Calculated properties

monoclinic Ca₂NiC₂ (C2/c) by r²SCAN => real dielectric function ε1(633 nm) 4.8, ε″(633 nm) 3.4